Calculated properties

Within rev-vdW-DF2 on r2SCAN+rVV10 geometries, one Zr atom on free-standing monolayer 1T-SnS2 with one S vacancy in the upper face (remark: the same calculation in r2SCAN+rVV10 missed its lab check; a lower state that displaces an atom of the sheet isn't counted) is found to have an energy of the lowest-energy site referenced to the adatom on the pristine sheet of -2.19 eV.
Within r2SCAN+rVV10, one C atom on free-standing monolayer h-BN with a single B vacancy (remark: barely checked against measurements) is found to have an energy of the deepest site relative to adsorption on the pristine sheet of -12.20 eV.